crystal & symmetry & system & theory & remark & result \\
\hline
YbCuSb & P6₃/mmc & electron transport & r2SCAN + spin-orbit coupling & The undoped crystal's own electrons and holes change the coefficient by 10 μV/K or more up to 10²¹ per cm³ at 300 K, up to 10²¹ at 600 K and up to 10²¹ at 900 K, and the second set's often at heavier doping and lower temperature too. Those values hang on the overlap, and on giving electrons and holes the same relaxation time. r2SCAN can close a real gap & highest power factor over relaxation time (300 K) 21 ×10¹⁰ W/(m K² s); highest power factor over relaxation time (600 K) 55 ×10¹⁰ W/(m K² s); highest power factor over relaxation time (900 K) 92 ×10¹⁰ W/(m K² s) \\
Fe₇Al₂ & P3̄m1 & - & PBEsol & - & electron phonon coupling lambda (carriers by spin, minority) 0.66; transport electron phonon coupling (carriers by spin, minority) 0.63 \\